First-principles data

| Crystal | Case | Method | Remark | E_bind(H) w.r.t. H_i 4.9 Å into GaN, positive if bound, E_F = E_midgap of GaN [eV] |
|---|---|---|---|---|
| near-interface Ga dangling bond (three N neighbours) with an extra H, Si3N4 on polar-face GaN | 0.6 Å into the GaN from interface 1, the Ga face, (0001), of GaN against Si3N4 | r2SCAN meta-GGA | one site in one model; a lower structure may be missing; not checked against measurements | 0.80 |